DFT results

When the reaction Zr(C2H5)2* + F* + Zn(C2H5)2(g) → Zr(C2H5)3* + ZnF(C2H5)(g) at a top Zr atom (originally bonded to 6 F) on β-phase ZrF4(100) (1.54 nm² cell) is calculated with RPBE//r²SCAN+rVV10 (remark: not checked against measurements), the ΔE of ligand uptake is 1.71 eV.
We ran r²SCAN+rVV10 on tetrakis(dimethylamido)hafnium adsorbed on a full inhibitor layer of acetylacetone (enol) (bound by Hacac → C5H7O2* + ½ H2; 3.3 per nm²) on bare molybdenum(110) (1.54 nm² cell) (remark: not checked against measurements) and found that its molecular ΔE_ads (negative for binding) is -0.76 eV.
We ran ωB97X-D3(BJ) on the gas-phase complex formed between WCl5 and B(OH)(OSiH3)2 before they react to yield W(OB(OSiH3)2)Cl4 and HCl (doublet; second reactant: a molecular model of boron's hydroxyl; surface modeled: silica) and found that its tungsten–chlorine distance for the bond that the reaction cleaves is 2.32 Å, its W-Cl Mayer bond order (bond broken by the reaction) is 1.05, its hydrogen–oxygen distance for the bond that the reaction cleaves is 0.97 Å, its H-O Mayer bond order (bond broken by the reaction) is 0.86, its r_W–O (bond formed during the reaction) is 2.23 Å and its W–O Mayer BO (bond made in the reaction) is 0.29.
We ran transition-state theory on rev-vdW-DF2//r²SCAN+rVV10 on the reaction O-H* + HfCp(NMe2)3 → O-Hf(C5H5)(NMe2)2* + HNMe2 (HfCp(NMe2)3 = (cyclopentadienyl)tris(dimethylamido)hafnium) at a full inhibitor layer of butanoic acid (bound by nPrCOOH + OH* → C4H7O2* + H2O; 5.0 per nm²) on amorphous HfO2 with 6.7 OH per nm² (1.19 nm² cell, gas at 10 Pa) (remark: not checked against measurements; from a constrained structure, not a true saddle; one patch of a glass that a learned potential made; the final products' energy is unknown; with estimated vibrations) and found that its log10 of the site-normalised net rate (s⁻¹) at 150 °C, parallel reactions not considered is -107.0, its log10 of the site-normalised net rate (s⁻¹) at 250 °C, parallel reactions not considered is -88.0 and its log10 of the site-normalised net rate (s⁻¹) at 350 °C, parallel reactions not considered is -75.0.